Crystal  System  Method  Remark  C_Q (e²qQ/h) of ¹¹⁵In [MHz]
amorphous InGaZnO4 of low density (4.75 g/cm³)  In atom (bonded to 4 O; 2.59 Å from the defect) at interstitial H (charge +1; as a hydroxyl; nearest metals In at 2.6 Å, In at 2.6 Å, Zn at 3.7 Å, Zn at 3.7 Å and Zn at 3.8 Å)  HSE06 on r²SCAN geometries  such values missed their lab check, which had only other elements; a learned potential made the glass; the sign means little, as η is near 1  -221